DFT results

Q: What does DFT-r2SCAN give for Sn2Ge2AsO7 (Cm) (far pair)?
A: The total spin moment ms of the cell is 2 μ_B, the largest local magnetic moment (spin contribution) is 0.478 μ_B and the energy of the pair relative to the two isolated defects is -1.706 eV.

Q: What does DFT-r2SCAN give for a gallium dopant on a zinc site in sphalerite ZnTe (3.7% Ga) (remark: doubtful)?
A: The total spin moment ms of the cell is 0.250 μ_B and the largest local magnetic moment (spin contribution) is 0.059 μ_B.